Computed values

Task: estimate the DFT (PBEsol) result for Sr₂RuAgO₆ [R3].
Answer: largest single-site spin moment (m_max) 0.667 Bohr magnetons

Q: What does AM05 give for TiVO₄(001) surface [C2/m] (18.5 Å thick film)?
A: The largest single-site spin moment (m_max) is 0.914 Bohr magnetons.

Task: estimate the SCAN+rVV10 result for Mg₄Ag₈Ga₄OF₂₇ [Pm].
Answer: largest single-site spin moment (m_max) 0.335 Bohr magnetons

Q: What does HSEsol give for Ag₂Cr₂TiSe₆(101̄0) surface [P3̄1m] (16.3 Å thick film)?
A: The largest single-site spin moment (m_max) is 3.174 Bohr magnetons.

Task: estimate the HLE17 result for Li₂UBr₆ [P3̄1c] (remark: not the ground state).
Answer: largest single-site spin moment (m_max) 2.390 Bohr magnetons

Q: What does r2SCAN+rVV10 give for InCrO₃(0001) surface [R3̄] (9.4 Å thick film)?
A: The largest single-site spin moment (m_max) is 2.573 Bohr magnetons.

Task: estimate the r2SCAN+D3(BJ) result for Sb_O in AgNCO [P2₁/m] (1-in-8 replacement) (remark: doubtful: the result may have an error that comes from the set-up or the analysis).
Answer: largest single-site spin moment (m_max) 0.122 Bohr magnetons

Task: estimate the DFT (PBEsol) result for scheelite GdNbO₄.
Answer: largest single-site spin moment (m_max) 6.881 Bohr magnetons